SnSiO4 (P21) (+1.6% biaxial strain in the (100) plane) was studied in DFT-PBE, where its cell volume per atom equals 19 Å3/atom. Within DFT-PBEsol, Ga5AlP6 (Cm) is found to have a cell volume per atom of 20 Å3/atom. HfZr3O8 (Amm2) (biaxially strained by +1% in the (010) plane) was studied in DFT-PBEsol, where its cell volume per atom equals 11 Å3/atom. In6Cr2SnO8 (Immm) was studied in PBE+U, where its cell volume per atom equals 18 Å3/atom.